First-principles data

According to DFT (r2SCAN), Zr2S3 in C2/m, no. 12 has an elastic tensor component C46 of 16.3 GPa.
According to r²SCAN+rVV10, BaAg2TeSe4 in I222, no. 23 (remark: elastically unstable) has an elastic tensor component C11 of 58.1 GPa, an elastic tensor component C12 of 31.9 GPa, an elastic tensor component C13 of 24.8 GPa, an elastic tensor component C22 of 46.2 GPa, an elastic tensor component C23 of 22.0 GPa and an elastic tensor component C33 of 42.1 GPa.